Calculated properties

| compound | symmetry | method | formation energy [eV/atom] | experiment |
|---|---|---|---|---|
| PbZrF8 | P-4, No. 81 | r2SCAN | -2.99 | - |
| BaRuO4 | Cc, No. 9 | r2SCAN | -1.77 | - |
| NaYRuH6 | F-43m, No. 216 | r2SCAN | -0.59 | - |
| PbF4 | I4/mmm, No. 139 | r2SCAN+rVV10 | -2.07 | formation enthalpy -225.1 kcal/mol, or -1.952 eV/atom (single crystal, 298 K) |
| Co4O(PO4)2Cl | Cc, No. 9 | r2SCAN+U | -1.82 | - |
| LiAcZrO4 | P4/nmm, No. 129 | PBEsol | -3.16 | - |
| LiCa3OsO6 | R-3c, No. 167 | r2SCAN | -2.52 | - |
| Cs2MgSn | P3_121, No. 152 | r2SCAN | -0.17 | - |
| Na3ScIr2O9 | C2/c, No. 15 | r2SCAN | -1.64 | - |
| SrRh3Zn2 | P6/mmm, No. 191 | r2SCAN | -0.39 | - |
| NiNbSe3 | C2/m, No. 12 | r2SCAN+rVV10 | -0.71 | - |
| GeTa3Se6 | P6_3/mcm, No. 193 | r2SCAN | -0.79 | - |
| Ce2Ni7Al3 | Cmmm, No. 65 | r2SCAN | -0.48 | - |
| Li2NiSi3 | R-3m, No. 166 | r2SCAN | -0.24 | - |
| Li3BN2 | C2/c | r2SCAN | -0.94 | Li3BN2 (phase not stated): formation enthalpy -534.5 kJ/mol (298 K, oxide melt solution calorimetry) |
| MgV7O8 | C2/m, No. 12 | r2SCAN | -2.31 | - |
| NaAlSbCl7 | Cc, No. 9 | PBE | -1.39 | - |
| NaCuSnSe2 | P6_3mc, No. 186 | HSE06 | -0.61 | - |
| RbAg3Te2 | P-1, No. 2 | r2SCAN+rVV10 | -0.45 | - |
| Sr2CaAg2 | P4/mbm, No. 127 | r2SCAN | -0.24 | - |
| TlMnTe2 | I-4m2, No. 119 | r2SCAN | -0.35 | - |
| LiSc2AlSn2 | Immm | r2SCAN | -0.54 | - |
| CuInGeS4 | Imma, No. 74 | r2SCAN+rVV10 | -0.49 | - |
| YIr3Si2 | P6/mmm, No. 191 | r2SCAN | -1.01 | - |